crystal	space group	system	theory	result
Ga4SSe3	Cm	-	r²SCAN+D3(BJ)	E_f -0.71 eV/atom
zinc-blende GaN	F-43m, cubic	(110) slab, 6.4 Å film	DFT-r2SCAN	surface energy 2.00 J m-2